First-principles data

With DFT-r2SCAN, we obtain for LuPb2 in No. 139 a density of 11.68 g cm⁻³, an energy relative to competing phases of 164 meV atom⁻¹, an atomisation energy per atom of 3.51 eV atom⁻¹ and a N(EF) of 0.86 per eV per atom.